Computed values

| crystal | symmetry | case | method | remark | result |
|---|---|---|---|---|---|
| Pt<sub>2</sub>Al<sub>3</sub> | #164 | free-standing 1.17 nm thick (10-10) film, 10-atomic-layer slab, Al termination on both surfaces, 300 K, current ∥ [1-210] | r2SCAN | not checked against measurements | ballistic-limit G/W (chemical potential shift Δμ = -0.2 eV) 5.74 G₀/nm; ballistic-limit G/W (chemical potential shift Δμ = -0.1 eV) 5.59 G₀/nm; ballistic-limit G/W (chemical potential shift Δμ = +0.1 eV) 4.90 G₀/nm; ballistic-limit G/W (chemical potential shift Δμ = +0.2 eV) 5.00 G₀/nm |
| amorphous In-Ga oxide (In:Ga = 1:2) | - | O atom (bonded to 2 In and 2 Ga at 1.97 to 2.25 Å), defect-free, quenched sample 7 | HSE06 on r2SCAN geometries | such values missed their lab check; a learned potential made the glass | ¹⁷O quadrupolar coupling constant C_Q -2.20 MHz |